Calculated properties

Compound & Symmetry & Functional & CBM effective mass [m₀] \\
\hline
GaSc₂InN₄ & I4̄m2 & DFT-PBE & 0.27 \\